Relaxed structures from a DFT study of a Ge vacancy near the interface of SiO2 on relaxed Si0.25Ge0.75(001)

They can include metastable forms and reference structures, such as a clean host or a free molecule. Learned potentials proposed many of the starting structures, and made any amorphous part.

A periodic cell (Ge69H4O72Si66, charge -3, net moment 1 μB), relaxed in r2SCAN:
211
Lattice="11.2212 0 0 0 11.2212 0 0.0683 0.5976 30.4881" pbc="T T T"
O 10.571 5.546 0.075
O 11.156 0.324 0.337
O 3.578 11.129 0.421
Ge 6.694 1.18 0.518
Ge 1.691 7.423 0.522
O 5.386 9.295 0.455
Si 4.817 4.822 0.74
Si 6.699 6.387 0.75
Si 0.987 1.486 0.839
Si 9.65 4.486 0.912
Si 10.105 10.384 0.85
Si 5.896 8.379 1.738
Si 2.783 0.366 1.834
Ge 2.924 5.804 1.903
Ge 5.684 2.937 1.956
Ge 0.113 8.653 1.993
Ge 8.367 0.198 2.057
Ge 11.068 3.039 2.133
Ge 8.33 5.753 2.342
Ge 4.178 1.603 3.349
Ge 4.321 7.266 3.307
Ge 7.062 9.825 3.343
Ge 1.598 10.041 3.342
Ge 1.479 4.4 3.376
Ge 9.884 7.265 3.46
Ge 9.738 1.589 3.558
Ge 7.043 4.19 3.626
Ge 5.608 0.102 4.715
Ge 0.117 0.205 4.822
Si 2.797 2.952 4.809
Ge 0.026 5.747 4.837
Ge 5.578 5.736 4.826
Si 2.92 8.62 4.767
Si 8.503 8.629 4.854
Si 8.495 2.961 5.04
Ge 7.045 1.486 6.219
Si 4.143 4.366 6.185
Ge 1.498 7.194 6.154
Ge 7.088 7.165 6.159
Si 4.217 10.003 6.165
Si 9.869 10.03 6.187
Ge 1.213 1.869 6.322
Si 10.008 4.248 6.325
Ge 2.774 0.249 7.499
Ge 5.593 2.966 7.543
Ge 2.718 5.66 7.646
Ge 8.521 5.717 7.571
Ge 0.037 8.605 7.552
Ge 5.629 8.605 7.556
Ge 8.576 0.233 7.667
Ge 10.138 1.919 8.738
Ge 1.111 4.02 8.721
Ge 4.182 7.17 8.93
Ge 4.179 1.597 9.001
Ge 7.069 4.326 8.985
Ge 9.852 7.187 9.007
Ge 1.45 10.017 8.987
Ge 7.088 9.993 8.955
Ge 11.19 0.246 10.314
Si 8.536 2.931 10.309
Si 2.77 3.057 10.302
Ge 0.044 5.657 10.306
Ge 5.596 5.757 10.343
Si 2.85 8.591 10.359
Si 8.438 8.605 10.364
Ge 5.643 11.389 10.37
Ge 1.471 1.616 11.732
Ge 7.1 1.627 11.734
Si 9.807 4.347 11.727
Si 4.18 4.357 11.708
Ge 1.426 7.137 11.691
Ge 7.028 7.187 11.729
Si 4.238 9.972 11.722
Si 9.824 10.001 11.68
Ge 11.179 8.556 13.027
Ge 5.646 3.064 13.109
Ge 8.422 5.731 13.113
Ge 2.898 11.399 13.114
Ge 8.482 11.378 13.137
Ge 11.24 3.016 13.157
Ge 2.82 5.726 13.155
Ge 5.588 8.579 13.154
Ge 1.386 9.959 14.378
Ge 4.336 1.623 14.544
Ge 9.832 7.112 14.513
Ge 7.089 9.932 14.543
Ge 9.845 1.612 14.589
Ge 6.988 4.465 14.644
Ge 4.132 7.193 14.597
Ge 1.442 4.347 14.681
Si 8.424 3.022 15.949
Si 8.509 8.542 15.911
Si 2.658 8.601 15.889
Ge 0.082 11.358 15.921
Si 2.873 2.886 16.023
Ge 5.758 11.377 15.968
Ge 11.244 5.833 16.094
Ge 5.561 5.933 16.115
Ge 3.766 10.379 17.003
Si 2.037 0.869 17.101
Si 10.316 9.523 17.086
Si 0.834 7.841 17.233
Si 7.219 1.558 17.311
Ge 9.897 4.224 17.445
Si 4.263 4.309 17.355
Si 7.058 7.4 17.403
H 10.904 3.194 17.984
O 8.415 0.927 18.303
O 7.73 6.309 18.41
Si 5.555 2.683 18.503
O 3.316 5.077 18.523
O 6.493 8.565 18.458
H 3.955 10.026 18.48
O 9.904 9.953 18.643
O 1.865 0.817 18.78
O 1.03 7.708 18.901
O 4.38 1.623 18.976
Si 8.887 5.508 19.196
Si 9.02 11.095 19.36
Si 2.941 1.591 19.702
O 0.903 5.219 19.678
Si 2.394 4.624 19.768
O 9.949 6.608 19.782
O 2.289 3.043 19.893
O 6.217 3.187 19.909
Si 6.671 9.171 19.941
Si 0.33 6.709 19.956
O 7.731 10.383 20.057
O 9.982 0.622 20.466
O 8.166 4.836 20.508
O 5.233 9.708 20.51
Si 6.72 4.274 20.962
O 5.597 5.44 21.042
O 7.157 8.014 20.997
O 3.206 0.987 21.172
O 2.991 5.131 21.179
O 3.98 7.521 21.273
O 0.671 7.166 21.475
Si 4.236 5.983 21.702
Si 4.439 8.999 21.736
Si 10.576 11.472 21.931
O 3.146 9.831 22.216
O 10.073 9.957 22.166
O 0.965 11.457 22.188
O 6.858 3.512 22.376
Si 2.577 11.35 22.369
Si 6.952 7.992 22.602
O 5.552 8.778 22.926
O 9.929 1.247 23.026
Si 0.517 6.905 23.054
O 6.922 6.476 23.151
O 4.246 5.84 23.317
O 11.032 5.489 23.382
O 8.162 8.681 23.377
Si 9.682 9.15 23.495
O 10.769 8.001 23.723
O 3.111 0.659 23.807
O 1.945 6.994 23.793
Si 6.582 3.063 23.893
O 5.203 2.246 24.048
O 7.729 2.011 24.33
Si 9.341 1.961 24.349
O 9.862 3.467 24.364
Si 3.224 6.307 24.487
Si 10.154 5.007 24.655
Si 7.189 5.932 24.659
O 6.59 4.425 24.792
O 8.79 5.855 24.84
O 9.687 10.084 24.776
Si 4.1 1.392 24.869
O 2.811 5.012 25.343
O 3.938 7.397 25.437
O 9.808 1.224 25.713
O 3.209 2.449 25.694
O 6.532 7.002 25.693
O 4.793 11.595 25.936
O 10.996 5.159 26.012
Si 10.241 10.915 26.008
O 0.635 10.804 26.1
Si 3.239 3.886 26.417
Si 5.198 7.602 26.438
O 5.235 9.172 26.847
O 4.681 4.208 27.059
Si 4.534 10.603 27.219
O 2.922 10.459 27.336
O 9.606 10.295 27.356
Si 1.442 11.051 27.496
O 2.209 3.857 27.631
Si 10.752 5.101 27.61
O 1.343 1.405 27.789
O 5.016 6.721 27.776
O 9.243 5.597 27.938
O 10.965 3.574 28.15
Si 5.263 5.173 28.225
O 6.83 4.783 28.305
O 0.608 6.117 28.269
Si 1.197 2.882 28.413
O 5.059 11.172 28.648
Si 10.326 9.759 28.714
O 0.663 10.245 28.655
O 10.375 8.162 28.862
Si 8.091 5.447 29.074
Si 0.213 7.09 29.527
O 4.546 4.971 29.648
H 7.428 2.294 29.73
O 7.544 6.843 29.728
O 9.518 10.406 29.937
O 1.587 2.84 29.96
O 8.682 4.478 30.241
Si 5.119 11.349 30.309
H 2.745 9.03 30.418

A periodic cell (Ge69H4O72Si66, charge -2), relaxed in r2SCAN:
211
Lattice="11.2212 0 0 0 11.2212 0 0.0683 0.5976 30.4881" pbc="T T T"
O 10.533 5.568 0.092
O 11.139 0.305 0.345
O 5.365 9.265 0.435
O 3.578 11.121 0.41
Ge 6.681 1.157 0.519
Ge 1.669 7.403 0.513
Si 4.799 4.796 0.735
Si 0.977 1.467 0.821
Si 6.684 6.352 0.756
Si 10.086 10.362 0.84
Si 9.633 4.479 0.907
Si 5.881 8.354 1.715
Si 2.774 0.348 1.813
Ge 2.91 5.792 1.897
Ge 5.661 2.911 1.96
Ge 0.092 8.628 1.987
Ge 8.348 0.173 2.051
Ge 11.065 3.033 2.107
Ge 8.303 5.705 2.365
Ge 4.161 1.577 3.348
Ge 4.309 7.243 3.301
Ge 7.025 9.795 3.315
Ge 1.606 10.007 3.309
Ge 1.454 4.396 3.363
Ge 9.727 1.598 3.52
Ge 9.851 7.254 3.454
Ge 7.006 4.133 3.653
Ge 0.043 0.119 4.742
Ge 5.606 11.291 4.716
Si 2.821 2.979 4.787
Ge 5.584 5.735 4.832
Ge 11.229 5.762 4.82
Si 2.917 8.612 4.764
Si 8.474 8.641 4.847
Si 8.429 2.834 5.067
Ge 1.438 7.244 6.133
Ge 1.397 1.599 6.164
Si 4.199 4.316 6.187
Si 9.853 4.323 6.237
Ge 7.048 7.208 6.178
Si 4.245 9.947 6.174
Si 9.715 10.171 6.163
Ge 7.192 1.167 6.32
Ge 2.84 0.151 7.538
Ge 11.143 8.703 7.546
Ge 5.679 2.838 7.556
Ge 2.822 5.766 7.591
Ge 8.448 5.757 7.569
Ge 5.723 8.708 7.627
Ge 11.141 2.873 7.665
Ge 7.305 10.339 8.748
Ge 9.548 1.264 8.784
Ge 4.253 7.233 8.94
Ge 4.202 1.564 9.023
Ge 1.391 4.334 8.967
Ge 7.065 4.299 8.985
Ge 9.786 7.239 8.989
Ge 1.421 9.995 9.003
Si 8.516 2.897 10.317
Ge 5.609 5.759 10.348
Si 8.374 8.71 10.289
Ge 11.175 0.212 10.359
Si 2.825 3.01 10.379
Ge 11.188 5.752 10.37
Si 2.849 8.588 10.366
Ge 5.671 11.332 10.356
Ge 7.061 1.614 11.746
Si 9.79 4.317 11.73
Si 4.205 4.377 11.74
Ge 1.433 7.162 11.724
Ge 7.037 7.233 11.695
Si 4.233 9.977 11.725
Si 9.802 9.967 11.697
Ge 1.437 1.609 11.758
Ge 5.646 3.061 13.138
Ge 8.406 5.745 13.089
Ge 11.162 8.55 13.059
Ge 2.89 11.395 13.118
Ge 8.467 11.373 13.139
Ge 11.227 3.019 13.18
Ge 2.813 5.724 13.176
Ge 5.576 8.575 13.151
Ge 1.376 9.964 14.39
Ge 9.818 7.093 14.521
Ge 7.075 9.926 14.546
Ge 4.325 1.614 14.554
Ge 9.825 1.605 14.596
Ge 6.987 4.479 14.646
Ge 4.129 7.196 14.606
Ge 1.433 4.344 14.696
Si 8.496 8.535 15.911
Si 2.648 8.601 15.894
Ge 0.066 11.356 15.93
Si 2.868 2.879 16.028
Si 8.411 3.023 15.952
Ge 5.75 11.37 15.975
Ge 11.23 5.827 16.104
Ge 5.552 5.93 16.121
Ge 3.757 10.375 17.009
Si 2.024 0.864 17.106
Si 10.302 9.516 17.088
Si 0.823 7.838 17.238
Si 7.212 1.551 17.315
Ge 9.887 4.215 17.45
Si 4.258 4.302 17.362
Si 7.05 7.396 17.409
H 10.9 3.179 17.966
O 8.413 0.919 18.293
O 7.726 6.297 18.401
Si 5.546 2.671 18.51
O 3.308 5.074 18.519
O 6.484 8.558 18.458
H 3.947 10.021 18.484
O 9.887 9.941 18.642
O 1.85 0.812 18.779
O 1.019 7.704 18.899
O 4.365 1.611 18.966
Si 8.878 5.501 19.201
Si 9.009 11.088 19.361
Si 2.93 1.584 19.703
O 0.896 5.215 19.67
Si 2.387 4.62 19.767
O 9.941 6.601 19.78
O 2.283 3.039 19.883
O 6.207 3.171 19.914
Si 6.66 9.165 19.945
Si 0.322 6.703 19.959
O 7.715 10.381 20.051
O 9.974 0.616 20.459
O 8.155 4.824 20.504
O 5.22 9.699 20.507
Si 6.711 4.261 20.968
O 5.588 5.427 21.041
O 7.15 8.008 20.997
O 3.198 0.978 21.169
O 2.983 5.124 21.178
O 3.973 7.51 21.272
O 0.664 7.16 21.474
Si 4.229 5.974 21.704
Si 4.429 8.989 21.736
Si 10.566 11.464 21.926
O 3.135 9.821 22.212
O 10.06 9.95 22.159
O 0.956 11.448 22.179
O 6.854 3.5 22.379
Si 2.566 11.34 22.365
Si 6.943 7.984 22.603
O 5.543 8.771 22.925
O 9.922 1.242 23.02
Si 0.513 6.904 23.055
O 6.911 6.468 23.151
O 4.239 5.83 23.318
O 11.029 5.487 23.383
O 8.155 8.671 23.377
Si 9.673 9.144 23.49
O 10.764 8 23.721
O 3.101 0.65 23.801
O 1.941 6.992 23.792
Si 6.578 3.05 23.896
O 5.197 2.234 24.05
O 7.725 2 24.334
Si 9.338 1.955 24.343
O 9.854 3.463 24.355
Si 3.216 6.296 24.486
Si 10.147 5.001 24.649
Si 7.182 5.921 24.657
O 6.585 4.414 24.793
O 8.784 5.85 24.838
O 9.675 10.083 24.769
Si 4.091 1.38 24.862
O 2.796 4.999 25.336
O 3.93 7.377 25.446
O 9.818 1.223 25.706
O 3.2 2.433 25.692
O 6.526 6.986 25.698
O 4.778 11.577 25.929
O 10.985 5.148 26.012
Si 10.237 10.91 25.997
O 0.63 10.78 26.097
Si 3.225 3.873 26.407
Si 5.193 7.585 26.441
O 5.231 9.155 26.85
O 4.664 4.198 27.057
Si 4.527 10.585 27.209
O 9.597 10.296 27.348
O 2.917 10.435 27.345
Si 1.437 11.03 27.49
O 2.194 3.845 27.622
Si 10.736 5.077 27.605
O 1.338 1.384 27.785
O 5.014 6.708 27.787
O 9.229 5.575 27.941
O 10.948 3.549 28.144
Si 5.248 5.156 28.222
O 6.812 4.755 28.318
O 0.589 6.085 28.286
Si 1.185 2.863 28.396
O 5.058 11.162 28.637
Si 10.315 9.75 28.698
O 0.652 10.232 28.657
O 10.362 8.151 28.843
Si 8.077 5.42 29.073
Si 0.185 7.078 29.517
O 4.529 4.95 29.649
H 7.404 2.309 29.743
O 7.534 6.811 29.745
O 1.572 2.821 29.949
O 9.505 10.383 29.931
O 8.676 4.455 30.243
Si 5.113 11.325 30.291
H 2.733 9.015 30.437

A periodic cell (Ge69H4O72Si66, charge -2), relaxed in r2SCAN:
211
Lattice="11.2212 0 0 0 11.2212 0 0.0683 0.5976 30.4881" pbc="T T T"
O 10.579 5.561 0.087
O 11.148 0.308 0.348
O 3.571 11.114 0.436
Ge 6.669 1.179 0.508
Ge 1.689 7.442 0.502
O 5.388 9.293 0.456
Si 4.826 4.825 0.729
Si 6.71 6.386 0.745
Si 0.978 1.478 0.826
Si 10.091 10.368 0.84
Si 9.656 4.489 0.9
Si 5.897 8.377 1.733
Si 2.772 0.367 1.834
Ge 2.935 5.829 1.872
Ge 8.341 0.18 2.026
Ge 5.678 2.939 1.958
Ge 0.106 8.646 1.996
Ge 11.069 3.037 2.118
Ge 8.337 5.748 2.338
Ge 1.49 4.428 3.321
Ge 4.318 7.274 3.307
Ge 7.058 9.819 3.345
Ge 1.593 10.036 3.344
Ge 4.173 1.601 3.351
Ge 9.708 1.575 3.505
Ge 9.879 7.257 3.466
Ge 7.043 4.198 3.623
Ge 5.602 0.102 4.718
Ge 0.06 0.189 4.789
Si 2.809 3.014 4.771
Ge 0.053 5.737 4.822
Ge 5.582 5.743 4.827
Si 2.91 8.621 4.775
Si 8.502 8.622 4.86
Si 8.486 2.922 5.016
Ge 7.037 1.474 6.224
Ge 1.178 1.904 6.194
Si 4.152 4.381 6.194
Ge 7.12 7.131 6.166
Ge 1.5 7.189 6.162
Si 4.195 10.021 6.161
Si 9.855 10.025 6.2
Si 10.091 4.136 6.258
Ge 2.725 0.297 7.534
Ge 5.595 2.968 7.542
Ge 8.595 5.643 7.585
Ge 0.036 8.601 7.552
Ge 5.631 8.602 7.569
Ge 8.563 0.225 7.679
Ge 2.731 5.671 7.659
Ge 10.105 1.909 8.758
Ge 1.147 4.046 8.759
Ge 4.186 7.178 8.94
Ge 4.175 1.619 9.01
Ge 7.077 4.314 8.991
Ge 9.867 7.174 9.009
Ge 1.429 10.022 8.994
Ge 7.082 9.987 8.964
Ge 11.183 0.252 10.334
Si 8.526 2.921 10.335
Si 2.781 3.071 10.336
Ge 0.056 5.661 10.333
Ge 5.608 5.763 10.347
Si 2.85 8.601 10.366
Si 8.438 8.594 10.367
Ge 5.635 11.389 10.376
Ge 1.468 1.623 11.746
Si 9.81 4.343 11.738
Si 4.194 4.37 11.727
Ge 1.433 7.146 11.706
Ge 7.031 7.187 11.74
Si 4.234 9.977 11.73
Si 9.816 9.998 11.688
Ge 7.09 1.621 11.752
Ge 11.179 8.56 13.037
Ge 5.649 3.067 13.126
Ge 8.424 5.733 13.122
Ge 2.897 11.403 13.125
Ge 8.477 11.373 13.149
Ge 11.24 3.018 13.174
Ge 2.828 5.735 13.169
Ge 5.588 8.582 13.162
Ge 1.387 9.963 14.387
Ge 9.835 7.112 14.52
Ge 4.335 1.625 14.554
Ge 9.843 1.611 14.598
Ge 4.136 7.198 14.61
Ge 7.087 9.931 14.555
Ge 1.445 4.352 14.69
Ge 6.993 4.467 14.656
Si 8.51 8.54 15.916
Si 2.66 8.606 15.896
Ge 0.082 11.358 15.928
Si 2.876 2.889 16.029
Si 8.428 3.025 15.959
Ge 5.756 11.379 15.975
Ge 11.245 5.835 16.102
Ge 5.564 5.934 16.123
Ge 3.766 10.383 17.011
Si 2.037 0.873 17.108
Si 10.316 9.523 17.092
Si 0.836 7.843 17.239
Si 7.22 1.559 17.317
Si 4.265 4.311 17.364
Si 7.06 7.4 17.41
Ge 9.901 4.224 17.455
H 10.914 3.192 17.979
O 8.417 0.92 18.293
O 7.733 6.301 18.405
Si 5.556 2.682 18.512
O 3.315 5.083 18.52
O 6.494 8.565 18.455
H 3.959 10.028 18.485
O 9.903 9.951 18.645
O 1.864 0.818 18.782
O 1.032 7.712 18.9
O 4.377 1.622 18.972
Si 8.889 5.511 19.204
Si 9.018 11.094 19.363
Si 2.941 1.593 19.706
O 0.902 5.224 19.673
Si 2.394 4.629 19.768
O 9.951 6.615 19.778
O 2.289 3.047 19.882
O 6.224 3.185 19.912
Si 6.668 9.17 19.943
Si 0.331 6.714 19.96
O 7.727 10.384 20.054
O 9.981 0.626 20.461
O 8.168 4.837 20.511
O 5.23 9.706 20.505
Si 6.721 4.275 20.969
O 5.595 5.438 21.039
O 7.156 8.011 20.993
O 3.207 0.991 21.174
O 2.991 5.132 21.178
O 3.979 7.519 21.273
O 0.672 7.173 21.474
Si 4.236 5.983 21.704
Si 4.438 8.998 21.735
Si 10.576 11.475 21.928
O 3.146 9.832 22.214
O 10.069 9.961 22.16
O 0.965 11.458 22.181
O 6.858 3.513 22.38
Si 2.576 11.351 22.368
Si 6.952 7.988 22.599
O 5.554 8.778 22.923
O 9.932 1.253 23.022
Si 0.52 6.914 23.055
O 6.919 6.473 23.15
O 4.246 5.837 23.318
O 11.031 5.498 23.379
O 8.166 8.673 23.37
Si 9.681 9.153 23.489
O 10.776 8.013 23.724
O 3.109 0.659 23.806
O 1.948 6.996 23.792
Si 6.585 3.062 23.897
O 5.205 2.243 24.05
O 7.733 2.013 24.332
Si 9.345 1.965 24.346
O 9.866 3.471 24.362
Si 3.226 6.308 24.486
Si 10.155 5.011 24.649
Si 7.19 5.931 24.657
O 6.592 4.425 24.796
O 8.791 5.858 24.841
O 9.673 10.09 24.769
Si 4.099 1.392 24.866
O 2.812 5.016 25.347
O 3.94 7.397 25.437
O 9.817 1.23 25.71
O 3.208 2.448 25.692
O 6.535 7 25.695
O 4.787 11.594 25.937
O 11.002 5.164 26.008
Si 10.236 10.916 25.997
O 0.63 10.79 26.092
Si 3.241 3.885 26.413
Si 5.201 7.602 26.435
O 5.237 9.171 26.851
O 4.683 4.204 27.058
Si 4.528 10.597 27.212
O 9.6 10.297 27.348
O 2.917 10.446 27.334
Si 1.438 11.042 27.484
O 2.215 3.853 27.632
Si 10.758 5.099 27.602
O 1.341 1.397 27.778
O 5.019 6.721 27.778
O 9.253 5.602 27.939
O 10.966 3.571 28.145
Si 5.267 5.172 28.216
O 6.834 4.785 28.304
O 0.615 6.108 28.275
Si 1.197 2.874 28.398
O 5.043 11.167 28.649
Si 10.322 9.755 28.697
O 0.657 10.244 28.652
O 10.373 8.158 28.85
Si 8.096 5.45 29.064
Si 0.211 7.092 29.515
O 4.557 4.967 29.646
H 7.408 2.312 29.732
O 7.553 6.845 29.73
O 9.514 10.387 29.93
O 1.582 2.821 29.95
O 8.687 4.483 30.238
Si 5.105 11.341 30.301
H 2.734 9.065 30.415

A periodic cell (Ge69H4O72Si66, charge -1, net moment 1 μB), relaxed in r2SCAN:
211
Lattice="11.2212 0 0 0 11.2212 0 0.0683 0.5976 30.4881" pbc="T T T"
O 10.585 5.536 0.121
O 11.181 0.266 0.391
Ge 6.697 1.141 0.536
Ge 1.69 7.389 0.529
O 5.406 9.262 0.465
O 3.601 11.088 0.466
Si 4.82 4.788 0.743
Si 1.001 1.453 0.84
Si 6.706 6.349 0.763
Si 9.658 4.458 0.916
Si 10.109 10.333 0.86
Si 5.905 8.344 1.74
Si 2.793 0.342 1.851
Ge 2.928 5.775 1.908
Ge 5.686 2.899 1.966
Ge 0.11 8.594 2.01
Ge 8.371 0.155 2.063
Ge 11.074 3.001 2.135
Ge 8.334 5.705 2.357
Ge 4.319 7.236 3.309
Ge 1.592 10 3.341
Ge 4.204 1.559 3.38
Ge 1.48 4.363 3.374
Ge 7.076 9.78 3.35
Ge 9.886 7.201 3.488
Ge 9.738 1.561 3.554
Ge 7.036 4.15 3.628
Ge 5.639 11.268 4.745
Ge 0.057 0.104 4.796
Si 2.841 2.959 4.802
Ge 5.587 5.711 4.818
Si 2.924 8.594 4.765
Ge 0.051 5.699 4.865
Si 8.501 8.573 4.862
Si 8.465 2.896 5.036
Ge 1.443 1.564 6.202
Si 4.196 4.328 6.199
Ge 7.087 7.12 6.17
Ge 1.491 7.195 6.155
Si 4.243 9.938 6.173
Si 9.866 9.948 6.217
Ge 7.061 1.447 6.273
Si 9.892 4.258 6.326
Ge 5.633 8.55 7.542
Ge 5.613 2.926 7.587
Ge 2.822 5.731 7.585
Ge 8.491 5.723 7.616
Ge 0.057 8.59 7.604
Ge 2.867 11.344 7.581
Ge 8.551 11.318 7.711
Ge 11.229 2.788 7.782
Ge 4.195 1.585 9.042
Ge 1.442 4.325 9.033
Ge 7.109 4.264 9.006
Ge 4.236 7.156 8.974
Ge 9.828 7.2 9.027
Ge 7.028 9.919 8.992
Ge 1.425 10.022 9.058
Ge 10.003 1.203 9.454
Ge 5.643 5.724 10.394
Ge 11.213 5.734 10.407
Si 2.867 8.588 10.383
Si 8.414 8.6 10.403
Ge 5.638 11.376 10.405
Si 8.522 2.892 10.462
Si 2.835 2.992 10.454
Si 9.778 10.207 11.439
Ge 1.258 1.516 11.507
Ge 1.429 7.2 11.734
Ge 7.028 1.629 11.829
Si 9.819 4.342 11.807
Si 4.195 4.397 11.762
Ge 7.015 7.195 11.769
Si 4.215 9.984 11.753
Ge 11.154 8.744 12.894
Ge 2.812 11.466 13.024
Ge 0.072 2.992 13.143
Ge 8.419 5.763 13.143
Ge 8.486 11.385 13.128
Ge 5.615 3.104 13.176
Ge 2.8 5.756 13.191
Ge 5.571 8.6 13.183
Ge 9.84 7.22 14.441
Ge 1.371 10.02 14.352
Ge 4.274 1.636 14.53
Ge 7.081 9.955 14.55
Ge 9.844 1.639 14.574
Ge 4.119 7.217 14.622
Ge 1.425 4.364 14.693
Ge 6.989 4.495 14.681
Si 2.628 8.64 15.867
Si 8.505 8.571 15.902
Ge 0.066 11.385 15.918
Ge 5.738 11.415 15.949
Si 2.858 2.909 16.033
Si 8.427 3.038 15.953
Ge 11.229 5.904 16.046
Ge 5.551 5.954 16.135
Ge 3.754 10.402 16.984
Si 2.022 0.889 17.105
Si 10.303 9.553 17.088
Si 0.818 7.878 17.233
Si 7.216 1.577 17.316
Si 4.261 4.318 17.369
Ge 9.897 4.277 17.411
Si 7.061 7.421 17.405
H 10.957 3.268 17.886
O 8.41 0.937 18.292
O 7.739 6.322 18.39
O 6.501 8.585 18.447
Si 5.546 2.683 18.517
O 3.318 5.094 18.521
H 3.952 10.019 18.451
O 9.886 9.97 18.638
O 1.853 0.82 18.774
O 1.016 7.722 18.888
O 4.364 1.619 18.952
Si 8.886 5.522 19.195
Si 9.006 11.111 19.369
Si 2.933 1.594 19.701
O 0.907 5.234 19.656
Si 2.394 4.633 19.767
O 9.948 6.615 19.783
O 2.284 3.051 19.862
O 6.196 3.179 19.923
Si 6.662 9.18 19.943
Si 0.331 6.719 19.957
O 7.711 10.402 20.052
O 9.971 0.634 20.468
O 8.155 4.828 20.482
O 5.215 9.7 20.494
Si 6.715 4.27 20.971
O 7.155 8.022 20.99
O 5.596 5.438 21.051
O 3.204 0.996 21.167
O 2.991 5.122 21.18
O 3.97 7.514 21.273
O 0.681 7.161 21.473
Si 4.232 5.981 21.71
Si 4.427 8.996 21.73
Si 10.572 11.479 21.934
O 3.136 9.834 22.203
O 10.072 9.963 22.163
O 0.963 11.468 22.177
O 6.871 3.508 22.381
Si 2.573 11.354 22.364
Si 6.948 7.997 22.598
O 5.545 8.78 22.916
O 9.928 1.248 23.034
Si 0.519 6.904 23.055
O 6.924 6.482 23.151
O 4.24 5.839 23.325
O 11.04 5.485 23.386
O 8.155 8.693 23.372
Si 9.678 9.15 23.488
O 10.759 7.995 23.71
O 3.113 0.656 23.803
O 1.942 6.997 23.806
Si 6.587 3.059 23.9
O 5.208 2.239 24.057
O 7.734 2.013 24.347
Si 9.345 1.957 24.361
O 9.874 3.46 24.383
Si 3.22 6.302 24.497
Si 10.158 5.003 24.655
Si 7.193 5.93 24.655
O 6.588 4.426 24.792
O 8.793 5.85 24.844
O 9.69 10.073 24.779
Si 4.1 1.384 24.867
O 2.805 5.004 25.353
O 3.936 7.379 25.462
O 9.814 1.213 25.724
O 3.209 2.436 25.701
O 6.537 6.992 25.702
O 4.78 11.582 25.945
O 10.999 5.16 26.02
Si 10.241 10.902 26.009
O 0.636 10.781 26.116
Si 3.238 3.874 26.416
Si 5.205 7.589 26.447
O 5.242 9.158 26.867
O 4.679 4.198 27.069
Si 4.533 10.584 27.219
O 9.607 10.278 27.364
O 2.925 10.429 27.366
Si 1.445 11.023 27.505
O 2.217 3.837 27.643
Si 10.757 5.079 27.609
O 1.349 1.375 27.817
O 5.038 6.71 27.798
O 9.252 5.578 27.961
O 10.968 3.553 28.158
Si 5.265 5.158 28.227
O 6.828 4.751 28.337
O 0.61 6.086 28.297
Si 1.201 2.86 28.41
Si 10.327 9.738 28.712
O 0.664 10.217 28.673
O 5.057 11.154 28.662
O 10.371 8.14 28.89
Si 8.096 5.415 29.081
Si 0.204 7.064 29.534
O 4.55 4.953 29.661
H 7.444 2.296 29.778
O 7.557 6.808 29.76
O 1.577 2.814 29.971
O 9.523 10.376 29.951
O 8.694 4.449 30.257
Si 5.126 11.311 30.308
H 2.757 9.011 30.481
